Computed values

rev-vdW-DF2 predicts that PF3 adsorbed on Al/Rh-terminated RhAl(110) precovered with 5.9 Al(CH3) per nm² (1.01 nm² cell) (remark: the layer rearranges into a higher form than its reference, and a lower one may exist) has a nearest-neighbour P_ads–Rh_surf distance of 2.15 Å and a length of the longest F-P bond within the adsorbed species of 1.61 Å.